* SiC [P63mc], interstitial He at the single Shockley stacking fault (3,1) on (0001), 4H polytype, Zhdanov numbers counted towards the Si face, charge 0: HSE06 on r2SCAN geometries (VASP) (remark: not checked against measurements) segregation energy at the most favorable site in or next to the fault (negative if bound) -0.007 eV
* Ru [P6₃/mmc], substitutional Te solute on the Ru site at a coherent (10-12) twin boundary: PBEsol on r2SCAN geometries (remark: not checked against measurements; the reference site may not be converged) segregation energy at the smaller site in the fault plane (negative = bound) -0.494 eV